AlGa2N3 (space group Cmc2_1) was studied in PET-OMAD-S (machine-learned potential), where its volume equals 11.1 Å³ per atom.
Ga3In4As4Sb3 (space group R3m) was studied in PET-OMat-S+D3(BJ) (machine-learned potential), where its volume equals 28.7 Å³ per atom.